Calculated properties

1. In-Ga-Zn oxide (amorphous, 4:2:3 metal atomic ratio), O atom (of those within 4 Å) whose 1s level changes most at an O vacancy (charge 0): r2SCAN with half a core hole (remark: such values missed their lab check; a learned potential made the glass; some sites may ionize in a larger cell; some sites include a lasting rearrangement of the glass) variability (1 SD) of the shift in the intensity-weighted mean energy of the O K-edge absorption across 23 sites 0.21 eV, per-atom defect-induced shift of the O K-edge centroid, averaged over the 3 O sites coordinated by 2 In, 1 Ga and 1 Zn -0.21 eV, average shift in the center of gravity of the O K-edge absorption relative to the same atom without the defect (4 sites with 3 In and 1 Zn nearest neighbors) -0.18 eV, per-atom defect-induced shift of the O K-edge centroid, averaged over the 4 O sites coordinated by 1 In, 1 Ga and 1 Zn 0.10 eV
2. In-Ga-Zn oxide (amorphous, 1:2:1 metal atomic ratio), O atom (of those within 4 Å) whose 1s level changes most at an O vacancy (charge 0): r2SCAN with a full core hole (remark: such values missed their lab check; a learned potential made the glass; some sites include a lasting rearrangement of the glass) variability (1 SD) of the shift in the intensity-weighted mean energy of the O K-edge absorption across 32 sites 0.20 eV, average shift in the center of gravity of the O K-edge absorption relative to the same atom without the defect (7 sites with 2 Ga and 1 Zn nearest neighbors) -0.06 eV, average shift in the center of gravity of the O K-edge absorption relative to the same atom without the defect (3 sites with 2 In and 1 Ga nearest neighbors) -0.02 eV, average shift in the center of gravity of the O K-edge absorption relative to the same atom without the defect (4 sites with 1 In and 2 Ga nearest neighbors) -0.05 eV, per-atom defect-induced shift of the O K-edge centroid, averaged over the 9 O sites coordinated by 1 In, 1 Ga and 1 Zn 0.14 eV, per-atom defect-induced shift of the O K-edge centroid, averaged over the 3 O sites coordinated by 1 In, 1 Ga and 2 Zn -0.24 eV
3. In-Ga-Zn oxide (amorphous, 3:1:1 metal atomic ratio), O atom (of those within 4 Å) whose 1s level changes most at an O vacancy (charge 0): LAK with a full core hole on r2SCAN geometries (remark: such values missed their lab check; a learned potential made the glass; some sites may ionize in a larger cell; some sites aren't minima in HSE06; some sites include a lasting rearrangement of the glass) variability (1 SD) of the shift in the intensity-weighted mean energy of the O K-edge absorption across 31 sites 0.21 eV, average shift in the center of gravity of the O K-edge absorption relative to the same atom without the defect (3 sites with 2 In and 1 Ga nearest neighbors) 0.10 eV, per-atom defect-induced shift of the O K-edge centroid, averaged over the 3 O sites coordinated by 2 In, 1 Ga and 1 Zn -0.13 eV, ΔE_centroid(O K-edge), defect minus pristine at the same atom, mean of 6 sites bonded to 3 In -0.11 eV, average shift in the center of gravity of the O K-edge absorption relative to the same atom without the defect (4 sites with 3 In and 1 Ga nearest neighbors) -0.25 eV, per-atom defect-induced shift of the O K-edge centroid, averaged over the 3 O sites coordinated by 1 In, 1 Ga and 2 Zn -0.02 eV